DFT results

TiVO4 [Cmmm], -1% uniaxial deformation along [001] by GGA-PBEsol => volume 10 A^3/atom
ScInO3 [R32], uniaxial [1-100] strain of +1%, laterally clamped by SevenNet-l3i5 (machine-learned potential) => ΔE vs. the undeformed cell 1.041 meV/atom, applied uniaxial stress (σ > 0 for tension) 2.622 GPa
CoCu2 [P-3m1] by GGA-PBE => volume 12 A^3/atom
HfTiN2 [Pmmn], -0.75% (001) biaxial strain by GGA-PBEsol => near-Fermi-level density of states (DOS, window half-width ≈ 0.2 eV) 0.360 states/eV per atom